{"formula": "In2GaAs3", "sg": "I-4m2", "case": "S substituting for As (next to 2 Ga and 2 In), 1 in 15", "xc": "PBEsol", "substitution energy [eV]": -0.01}
{"formula": "TaGa3(100) surface", "sg": "I4/mmm", "case": "t_film = 7.7 Å", "xc": "PBE", "surface energy [J/m²]": 1.42}